First-principles data

When unstrained WO3 (γ, monoclinic I) is measured, the band gap is 2.6 eV (298 K). When WO3 (tungstic oxide) (Pbca) ([001] axis strained by +2%, remaining dimensions unchanged) is calculated with DFT (PBE), the calculated band gap is 1.32 eV.
When BaSe3 (barium triselenide) (P-421m) (under biaxial strain of +1.5% in the (001) plane) is calculated with DFT (PBEsol), the lowest optical phonon at the zone centre (negative if imaginary) is 54.81 cm⁻¹.